Task: estimate the HSE06 result for N on O's site next to a vacancy of Mg in MgO (space group Fm-3m) (charge -2, spin 1/2, about C4v symmetry, nucleus: Mg with 5 O at 2.05 to 2.18 Å and 1 N at 2.09 Å, 2.09 Å from the atom with the most spin, mean of 4 alike) (remark: the isotropic part lacks core polarization).
Answer: principal ²⁵Mg hyperfine value (smallest in size) 3.45 MHz, principal ²⁵Mg hyperfine value (middle in size) 4.07 MHz and principal ²⁵Mg hyperfine value (largest in size) 4.21 MHz

Q: What does HSE06 give for the Mg–O complex (Mg(Zn)–Oᵢ) in IGZO (space group P2/m, no. 10) (Ga and Zn ordered in rows, charge +1, spin 1/2, about Cs symmetry, nucleus: Mg with 6 O at 1.97 to 2.13 Å, part of the defect, 2.12 Å from the atom with the most spin) (remark: the isotropic part lacks core polarization)?
A: The principal ²⁵Mg hyperfine value (smallest in size) is 1.88 MHz, the principal ²⁵Mg hyperfine value (middle in size) is 2.62 MHz and the principal ²⁵Mg hyperfine value (largest in size) is 2.64 MHz.

Q: What does HSE06 give for substitutional Mg on the Si site in 4H-silicon carbide (4H polytype, charge -1, spin 1/2, on the quasi-cubic site of Si, about Cs symmetry, nucleus: Mg with 4 C at 2.06 to 2.18 Å, part of the defect, 2.18 Å from the atom with the most spin) (remark: the isotropic part lacks core polarization)?
A: The principal ²⁵Mg hyperfine value (smallest in size) is 1.10 MHz, the principal ²⁵Mg hyperfine value (middle in size) is 10.1 MHz and the principal ²⁵Mg hyperfine value (largest in size) is 10.3 MHz.